GGA-PBEsol gives monoclinic Co₃Ir₆Sc₂Zr (C2/m) an energy of mixing from ZrIr2Co and ScIr2Co in the P4/mmm structure of 4.118 meV/atom, a Poisson's ratio (Hill average) of 0.291, a longitudinal speed of sound in a polycrystal of 5.208 km/s, a transverse speed of sound in a polycrystal of 2.826 km/s and an elastic Debye temperature of 388.8 K. r²SCAN gives monoclinic Co₃Ir₆ScZr₂ (C2/m) (remark: doubtful: the cell and its end members may not have kept one structure) an energy of mixing from ZrIr2Co and ScIr2Co in the P4/mmm structure of -23.88 meV/atom.